Computed values

With a collision-limit estimate on r2SCAN-D4//PBE0-D3(BJ), we obtain for the gas-phase reaction PH2(iPr) → PH2 + iPr (remark: not checked against measurements) a maximum possible log10 k∞ at 200 °C, k∞ in s⁻¹ of -8.6, a maximum possible log10 k∞ at 300 °C, k∞ in s⁻¹ of -3.8 and a maximum possible log10 k∞ at 400 °C, k∞ in s⁻¹ of -0.5.
Calculations on the gas-phase reaction GeCl2(PMe3) → GeCl2 + PMe3 with a collision-limit estimate on PBE0-D3(BJ) (remark: not checked against measurements) yield a maximum possible log10 k∞ at 200 °C, k∞ in s⁻¹ of 4.8, a maximum possible log10 k∞ at 300 °C, k∞ in s⁻¹ of 7.1 and a maximum possible log10 k∞ at 400 °C, k∞ in s⁻¹ of 8.7.